At the r2SCAN level, Mn2N [P42/mnm] shows a crystal density of 6.01 g/cc, a cohesive energy of the solid of 4.24 eV per atom and a DOS at EF of 0.283 per eV per atom. As measured, Mn2N (phase not stated) has a density of 6.51 g/cm³ (X-ray).
According to HSE06+D3, GaTe2O4F3 [C2/c] has a computed Eg of 5.05 eV.